Calculated properties

Task: estimate the HSE06 on r2SCAN geometries result for a Zn atom (bonded to 4 O; 3.40 Å from the defect) at an O vacancy holding two H (charge +2; as one H on metal and a hydroxyl; the missing O was bonded to 3 In and 1 Zn; nearest metals In at 1.8 Å, Zn at 2.0 Å, In at 2.4 Å, In at 2.6 Å and Ga at 3.5 Å) in non-crystalline InGaZnO4 (remark: such values missed their lab check; a learned potential made the glass; includes a lasting rearrangement of the glass).
Answer: quadrupole coupling C_Q of ⁶⁷Zn 20.0 MHz